{"formula": "interstitial fluorine in amorphous indium gallium zinc oxide (In:Ga:Zn = 3:1:2)", "case": "fluoride site at q = -1, bond lengths F–Zn 1.96 Å, F–In 2.20 and 2.54 Å, Fermi level at the CBM, relative to ½F₂", "xc": "DD-PBE0", "remark": "a learned potential made the glass; not checked against measurements; one site in one model", "energy required to form the defect in charge state -1 [eV]": -3.43}